La4Ni3FeO12 (P-1) | DFT-r2SCAN | cell volume per atom: 11 A^3/atom
Ca3(BO3)As (P63/mmc) | DFT-HSE06 | theoretical direct band gap: 3.11 eV
Fe5Co2 (R-3m) | DFT-r2SCAN | crystal elongation from the Wulff construction: 1.02 | degree of flatness of the equilibrium particle shape: 1 | weighted surface energy of the Wulff shape: 2.763 J m-2 | formation energy of a 5 nm nanoparticle: 0.100 eV per atom | Wulff crystal sphericity: 0.97
Zr3GaC2 (P63/mmc) | DFT-r2SCAN | mean energy for a set of vacant lattice sites: 3.27 eV
MnNi4Ga3 (P4/mmm) | DFT-r2SCAN | cell volume per atom: 12 A^3/atom
ZnAlSbTe (R3m), (11-20) facet | HSE06, as a correction to r2SCAN+rVV10 | ionization energy (HSE06): 5.30 eV | HSE06 electron affinity: 3.14 eV
Pd4Te3Br4 (P-1) | r2SCAN+rVV10 | incompressibility: 24 GPa
AlIr2O6 (P42/mnm), (110) facet | DFT-r2SCAN | surface energy σ: 1.7 J m-2